Calculated properties

Cs3RbSe2 (P-4m2, tetragonal) was studied in optB88-vdW, where its effective mass of electrons equals 0.32 m0. UCoAl (P-62m) (+2.25% biaxial strain in the (0001) plane) was studied in PET-OMat-S (machine-learned potential), where its cell volume per atom equals 17.0 Å^3/atom.